Calculated properties

DFT-r2SCAN run on tetragonal B2 C1 Ni2 Tb1 in I4/mmm, tetragonal, (101)-oriented surface, terminated by Tb over Ni finished: WF = 2.47 eV
DFT-HSE06 run on TbAl3Cl12 in P3112, (10-10) surface, ending in 2 Cl over 2 Al, 4 Cl, 2 Cl, Tb (out of TbCl2) and 4 Cl, from the bulk band edges (remark: 4f levels left out) finished: CBM depth below vacuum = 3.86 eV
DFT-HSE06 run on tetragonal Ba4 In2 S5 Te2 in P4/mbm, tetragonal, (001)-oriented surface, terminated by a half layer of Te over In, from the bulk band edges finished: ionization potential = 6.54 eV
DFT-r2SCAN run on zinc-blende cadmium(II) telluride, interstitial H atom (H_i) finished: metastable (-1/0) acceptor level above the valence band = 0.56 eV
r2SCAN+rVV10 run on rhombohedral Bi8 Se9 in R-3m, rhombohedral, (0001)-oriented surface, terminated by Se over Bi, Se, Bi, Se, Se, Bi, Se, Bi, Se and Se finished: WF = 5.13 eV
r2SCAN+rVV10 with HSE06 band edges run on monoclinic As2 Ba1 Ga2 in P21/c, monoclinic, Se atom occupying an As lattice site (Se_As), 4e site at (0.29, 0.11, 0.97), most favorable growth conditions for the defect (remark: further charges may be stable) finished: defect formation energy at mid-gap = 1.32 eV
r2SCAN+U run on monoclinic TiBO3 (titanium(III) borate) in C2/c, monoclinic, (10-1)-oriented surface, terminated by O over TiBO, from the bulk band edges finished: CBM depth below vacuum = 3.42 eV
r2SCAN with HSE06 band edges run on tetragonal O8 Sr1 Te3 in P42/m, tetragonal, Cl atom occupying an O lattice site (Cl_O), Wyckoff position 8k (0.19, 0.59, 0.19) finished: (-1/+1) transition level above the valence band = 2.58 eV, (-1/+1) transition level below the conduction band = 1.15 eV